Calculated properties

CsCl-type ZnRh was studied in DFT-PBEsol, where its mean atomic volume equals 13 Å3/atom.